Sr4NBiO [I4mm] by r²SCAN (remark: doubtful) → mean high-frequency relative permittivity 7.962, mean long-wavelength refractive index 2.822
KRbGa<sub>2</sub>F<sub>6</sub> [P1] by r²SCAN → mean high-frequency relative permittivity 2.137, mean long-wavelength refractive index 1.462
wurtsalt ZnZrN<sub>2</sub> by r2SCAN+D3(BJ)-ATM → mean high-frequency relative permittivity 7.932, mean long-wavelength refractive index 2.816, birefringence (n<sub>e</sub> − n<sub>o</sub>) -0.288
ZnCN<sub>2</sub> [I-42d], uniaxial [110] strain of -0.5% by r2SCAN+D3(BJ)-ATM → mean high-frequency relative permittivity 3.473, mean long-wavelength refractive index 1.864
Rb<sub>2</sub>LuSbTe<sub>4</sub> [P2/m] by GGA-PBEsol (remark: doubtful) → mean high-frequency relative permittivity 9.334, mean long-wavelength refractive index 3.055
MgBeCd<sub>4</sub>Se<sub>2</sub>Te<sub>4</sub> [C2], uniaxial [010] strain of +2% by GGA-PBEsol (remark: doubtful) → mean high-frequency relative permittivity 7.912, mean long-wavelength refractive index 2.813
hexagonal LiO [P63/mmc], -1% biaxial strain in the (11-20) plane by LDA → mean high-frequency relative permittivity 3.204, mean long-wavelength refractive index 1.790
La<sub>2</sub>SeSF<sub>2</sub> [Imm2] by r²SCAN → mean high-frequency relative permittivity 5.514, mean long-wavelength refractive index 2.348